Calculated properties

Crystal	Symmetry	System	Method	Remark	Substitutional energy [eV]
rhombohedral PtTe (platinum telluride)	R3̄m	Ge at the Te position, site fraction 1/14	MACE-MPA-0 (machine-learned potential)	doubtful: it includes the strain energy of another functional's geometry	0.33